Simulation summary

| Formula | Symmetry | Case | Method | Result |
|---|---|---|---|---|
| cubic Ti4Ru8SnGe3 | Pm-3m | - | HSE06 | calculated band gap 0.77 eV |
| orthorhombic Y3Pd3Al2Cd | Amm2 | - | PBEsol | density of states within about 0.2 eV of the Fermi level 0.669 states/eV per atom |
| rhombohedral Mg4CuZnGa2 | R-3m | - | PET-OMat-S (machine-learned potential) | elastic constant C11 77.24 GPa; elastic constant C12 36.73 GPa; elastic constant C13 24.94 GPa; elastic constant C33 88.63 GPa; elastic constant C44 7.72 GPa |
| tetragonal Sc5CoGa4 | P4/mmm | -2% isotropic strain within the (001) plane | PBEsol | density of states within about 0.2 eV of the Fermi level 0.467 states/eV per atom; spin polarisation near the Fermi level -0.99 %; largest spin moment on one atom 0.743 μB; magnetocrystalline anisotropy (positive for an easy axis) -0.001 meV/atom; magnetocrystalline anisotropy per volume (positive for an easy axis) -0.008 MJ/m³; orbital moment of the most magnetic element 0.034 μB |